Calculated properties

Q: What does r2SCAN give for Cu1 O6 P2 [C2/c]?
A: The shear modulus is 32 GPa and the modulus of elasticity is 81 GPa.

Q: What does r2SCAN+rVV10 give for Co3 Mn1 Ta4 Te8 [P3m1] (remark: the magnetic order is undecided)?
A: The magnetic moment is 0.00 μB per atom.

Task: estimate the the RPA on the volume (on r2SCAN's orbitals) result for Cl2 Cs2 I4 Pt1 [C2/m].
Answer: V_RPA 37.70 Å³ per atom

Q: What does G0W0 with the Bethe-Salpeter equation (from r2SCAN) give for Ba1 In1 O6 Pr1 Ti1 [Pc] (remark: 4f levels left out)?
A: The computed optical gap E_opt from G_0W_0 plus the Bethe-Salpeter equation is 4.33 eV, the lowest direct excitonic transition energy from G₀W₀ and the Bethe–Salpeter equation is 4.36 eV and the computed electron–hole binding energy counted in the optical gap E_opt is 0.87 eV.

Q: What does r2SCAN give for P2 S4 Se1 [I4̄]?
A: The computed band gap is 2.35 eV.

Task: estimate the HSE06, on r2SCAN's cells result for As2 Cu1 Tm1 Zn1 [P3m1] (remark: 4f levels left out).
Answer: dE_g/dP (HSE06) -29.9 meV per GPa and derivative of the HSE06 energy gap with respect to ln V 2.71 eV

Task: estimate the r2SCAN+rVV10 result for Au2 O3 S1 Se3 [P2₁/c].
Answer: heat of formation -0.51 eV per atom

Task: estimate the r2SCAN result for Cr1 Cu1 Fe1 Pt1 W4 [P4/nmm].
Answer: heat of formation -0.01 eV per atom

Q: What does r2SCAN give for Co20Ni3B6 [Fm-3m]?
A: The atomic volume is 9.6 Å³ per atom.

Task: estimate the r2SCAN+U result for ordered K₀.₈Li₀.₂TiF₄ [Cmmm] (remark: the magnetic order is undecided).
Answer: largest local moment 0.71 μB and spontaneous magnetization 0.03 T

Task: estimate the r2SCAN result for Ge1 Ru3 Sc1 [P2₁/m].
Answer: atomic volume 15.1 Å³ per atom

Q: What does r2SCAN+rVV10 give for In3 Lu2 P5 [R3m]?
A: The heat of formation is -0.78 eV per atom.

Q: What does r2SCAN give for Co2 Lu1 Tl1 [Pmma]?
A: The atomic volume is 17.8 Å³ per atom.

Q: What does r2SCAN+rVV10 give for the (100) surface of CsBi [P212121]?
A: The specific surface energy is 0.23 J/m2.

Task: estimate the r2SCAN result for Ge1 Mg2 S4 [Pnma].
Answer: compression modulus 58 GPa

Q: What does r2SCAN give for Al2 O5 Si1 [Cc]?
A: The ρ is 3.98 g/cm³, the E_hull (compound itself excluded from the hull) is 89 meV/atom and the cohesive energy is 6.38 eV per atom.
Experimentally, Al2 O5 Si1 (andalusite, Pnnm) has a density of 3.15 g/cm³ (printed as specific gravity).

Task: estimate the the learned potential PET-MAD, at its own relaxed structure and not DFT's result for Ba1 O1 [Cmcm].
Answer: equilibrium volume predicted by a machine-learned interatomic potential 21.63 Å³ per atom, ML-potential energy of formation for structures optimised with the same potential -2.672 eV per atom and ΔE_MLIP vs. competing phases (all phases MLIP-relaxed) 119 meV/atom
Experiment gives Ba1 O1 (Fm-3m) a formation enthalpy of -553.5 kJ/mol.

Q: What does r2SCAN give for C2 Co1 Fe1 Lu2 [P4₂/mcm]?
A: The largest local moment is 1.86 μB, the spontaneous magnetization is 0.00 T, the absolute spin polarisation at the Fermi level is 0.00 % and the magnetic energy difference ΔE = E_other − EFM (lowest-energy other order) is -145 meV per magnetic atom.

Task: estimate the r2SCAN+rVV10 result for Au2 In1 Se5 Y1 [P1̄].
Answer: ρ 6.64 g/cm³, E_hull (compound itself excluded from the hull) 34 meV/atom and cohesive energy 3.93 eV per atom

Task: estimate the r2SCAN result for Mo3B [P-4m2].
Answer: heat of formation -0.25 eV per atom

Task: estimate the r2SCAN result for Hf3 In1 N5 [P2₁/m].
Answer: computed lowest direct bandgap 1.31 eV

Q: What does r2SCAN give for Ga1 Ge1 Mn2 Y1 [I4mm]?
A: The shear modulus is 53 GPa and the modulus of elasticity is 132 GPa.

Task: estimate the r2SCAN result for Ge3 N6 W1 [Cm].
Answer: computed band gap 0.00 eV

Task: estimate the r2SCAN result for C1 Ta1 V1 [P3m1].
Answer: atomic volume 12.4 Å³ per atom